When Fe4SbAs3S4 (P1) is calculated with r²SCAN (remark: doubtful: it includes the strain energy of another functional's geometry), the energy relative to the composition-weighted average of FeSbS and FeAsS in their P21/c forms is 20.77 meV/atom.

When Fe4Sb3AsS4 (P1) is calculated with r²SCAN (remark: doubtful: it includes the strain energy of another functional's geometry), the energy relative to the composition-weighted average of FeSbS and FeAsS in their P21/c forms is 18.17 meV/atom.